Simulation summary

- supported Rh_2 cluster on bare GaN(10-10), lowest-energy structure found, unreacted with the surface: HSE06+D3(BJ)//r2SCAN+rVV10 (remark: the same calculation in r2SCAN+rVV10 missed its lab check) energy gain per atom on clustering of isolated adatoms (positive if clustering is favorable) 0.57 eV, reaction energy for cluster(N) → cluster(N−1) + isolated adatom, all adsorbed 1.15 eV, per-atom atomization energy of the supported cluster, to free atoms and the bare surface 3.41 eV
- reaction Rh(hfac)(CO)2(g) + 7/2 O3(g) → Rh(s) + 5/2 CF2O(g) + 1/2 CO2(g) + 4 CO(g) + 7/2 O2(g) + HF(g), hfac: hexafluoroacetylacetonate: ωB97M(2) with measured sublimation enthalpies (remark: the same calculation in ωB97M-V missed its lab check) ΔH_rxn(298 K) -11.93 eV
- CH2CH(ads) → CH2(ads) + CH(ads) on mixed-terminated (Al/Sc) Al3Sc(111): harmonic transition-state theory on optB88-vdW//rev-vdW-DF2 (remark: the same calculation in rev-vdW-DF2 missed its lab check on barriers) log10 of the forward rate constant in s⁻¹ at 200 °C 3.7, log10 of the forward rate constant in s⁻¹ at 300 °C 5.4, log10 of the forward rate constant in s⁻¹ at 400 °C 6.6, log10 of the reverse rate coefficient in s⁻¹ per surface site at 300 °C, for unit coverages of the reacting species 1.4
- rutile GeO2, vacancy on the germanium sublattice, charge 0, spin 1, about Cs symmetry, nucleus: Ge with 6 O at 1.78 to 2.13 Å, 2.83 Å from the atom with the most spin: r2SCAN on HSE06 geometries (remark: a lower, rearranged state exists; the state is in doubt; the ground state is unsure; the sign means little, as η is near 1) germanium-73 quadrupole coupling constant (QCC) 18.3 MHz
- a-InGaZnO4 model prepared by cooling at 270 K/ps, Ga atom (neighbours O at 1.83, 1.83 and 1.84 Å; H at 1.64 Å; nearest metal Zn at 2.93 Å; 1.64 Å from the defect) at an O vacancy holding one H (charge +1; as H on metal; the missing O was bonded to 1 Ga and 3 Zn; nearest metals Ga at 1.8 Å, Zn at 2.1 Å, Zn at 2.3 Å, Zn at 2.8 Å and Zn at 2.9 Å): HSE06 on r2SCAN geometries (remark: such values missed their lab check; a learned potential made the glass; the sign means little, as η is near 1) ⁷¹Ga QCC (C_Q) 10.8 MHz, ηQ 0.88
- layer of NH2 adsorbed on the nickel/silicon-terminated (010) face of NiSi (indexed with b < a < c), 1.16 nm² surface supercell: optB88-vdW//rev-vdW-DF2 (remark: not checked against measurements) E_form per adsorbate (mean, 0.9 nm⁻², reference states NH3(g), H2(g)) -0.99 eV, E_form per adsorbate (mean, 3.5 nm⁻², reference states NH3(g), H2(g)) -0.98 eV, E_form per adsorbate (mean, 5.2 nm⁻², reference states NH3(g), H2(g)) -0.93 eV, E_form per adsorbate (mean, 6.9 nm⁻², reference states NH3(g), H2(g)) -0.86 eV, E_form per adsorbate (mean, 7.8 nm⁻², reference states NH3(g), H2(g)) -0.75 eV
- OH-terminated α-cristobalite SiO2(101) bearing 4.9 single Si–OH groups per square nanometer, Al atom (in C4H10AlO4; bonded to 2 O, and to 2 O of the surface) of the adsorbed product of the step O-AlMe(OiPr)* + O3 → O-Al(OiPr)(OOOMe)* (earlier: AlMe2(OiPr) monomer binds at O-H and loses Me as CH4), adsorbed at a surface density of 0.61 × 10¹⁴ per cm²: HSE06 ΔSCF on r2SCAN+rVV10 geometries (remark: not checked against measurements; the product may have lower forms) relative Al 2p3/2 binding energy (zero at Al bonded to O and 2 C in gas-phase Me2AlOiPr) 0.85 eV
- lithium strontium germanide LiSr2Ge3 in No. 69, r2SCAN-optimized geometry with lattice parameters a < b < c: PBEsol + Boltzmann transport with a constant mean free path (remark: not checked against measurements) [ρ(B) − ρ(0)]/ρ(0) (orbital, B ⊥ J, mean of three axes, Bλ = 100 T nm) 1.8 %, [ρ(B) − ρ(0)]/ρ(0) (orbital, B ⊥ J, mean of three axes, Bλ = 1000 T nm) 49 %, longitudinal Lorentz-force magnetoresistance Δρ/ρ0 (three-axis mean, B × mean free path = 100 T nm) 0.62 %, longitudinal Lorentz-force magnetoresistance Δρ/ρ0 (three-axis mean, B × mean free path = 1000 T nm) 6.5 %
- decomposition of surface-bound CH3Cl to CH3* and Cl* on Ru/Si-terminated CsCl-type RuSi (110): harmonic transition-state theory on rev-vdW-DF2 (remark: this method missed its lab check on barriers) log10 of the forward rate constant in s⁻¹ at 200 °C 1.2, log10 of the forward rate constant in s⁻¹ at 300 °C 3.3, log10 of the forward rate constant in s⁻¹ at 400 °C 4.9, log10 of the reverse rate coefficient in s⁻¹ per surface site at 300 °C, for unit coverages of the reacting species -1.8, log10 γ at 300 °C, γ = reaction probability per gas-surface collision -8.0
- interstitial H near the interfaces of the Hf0.5Zr0.5O2/SiO2/Si(001) structure, 0.3 Å into the amorphous SiO2 from interface 4, the lower (001) face of Si against SiO2, bonded to 1 O at charge +1, bonded to 1 Si at charge -1: TASK (remark: one site in one model; its depth differs with its charge; the same calculation in HSE06 missed its lab check) effective correlation energy U for defect charge q = 0 -1.09 eV
- SiO2-capped Si0.75Ge0.25(001) pseudomorphically strained to silicon, Si dangling bond (backed by two Si and one O) (charge +1; 1.0 Å into the Si0.75Ge0.25 from the interface; nearest its centre are Si at 0.0 Å, O at 1.6 Å and Si at 2.3 Å) in a stack: PBEsol on HSE06 geometries (remark: atoms' shifts narrowly missed their lab check; one small model of the interface; the alloy is an ordered stand-in) defect-induced Si 2p core-level binding-energy shift without final-state effects, for an individual atom 3.9 Å from the defect centre 0.36 eV, defect-induced O 1s core-level binding-energy shift without final-state effects, for an individual atom 4.0 Å from the defect centre 0.30 eV, defect-induced Si 2p core-level binding-energy shift without final-state effects, for an individual atom 4.1 Å from the defect centre 0.27 eV
- gaseous GeCl2(PMe3), name: dichloro(trimethylphosphine)germanium: ωB97X-D3(BJ) ZPE 3.213 eV
- beta-Ga2O3 in No. 12, substitutional gold impurity at the gallium site, charge +2, on the Ga site with 6 O at 1.94 to 2.07 Å, atom: Ga with 6 O at 1.90 to 2.17 Å, 3.2 Å from the defect: r2SCAN ΔSCF (remark: such values missed their lab check, which had only other elements) Ga 2p core-level shift relative to the same site in the perfect crystal 0.82 eV, ΔEB(Ga 2p) relative to the perfect-crystal Ga site average 0.77 eV, initial-state term of ΔEB(Ga 2p) (defective minus perfect crystal, same site) 0.88 eV, final-state term of the Ga 2p CLS (referenced to the equivalent site in the defect-free bulk) -0.06 eV
- a 4-atom Cu cluster on a free monolayer of MoS2, with one top S in 16 missing, unreacted with the surface: rev-vdW-DF2 (remark: the same calculation in r2SCAN+rVV10 missed its lab check; the flat form isn't level) energy of the heaped or upright form less the flat-lying form -0.53 eV
- first transition state in the aqueous cleavage of the Ge-O bond of Ge(OH)3-OSiH3 (a cluster model of SiGe's oxide) by water (helped by NH3), 3 further explicit waters, etchant at 1 mol/L, associative path; at this point: Ge-O forms and H transfer: ωB97M-V/SMD//B3LYP-D4 Ge-O Wiberg bond order (bond to the leaving group) 0.62, intrinsic atomic orbital partial charge on the central germanium atom 1.72 e, partial charge on the leaving oxygen from intrinsic atomic orbital analysis -1.01 e, Wiberg bond index of the forming Ge–O bond 0.32
- electron-impact ion-pair formation from gas-phase SnClI3 giving SnClI2⁺ and I⁻: ωB97M-V//ωB97X-D3(BJ) (remark: not checked against measurements) thermodynamic energy threshold E_thr at 0 K 7.31 eV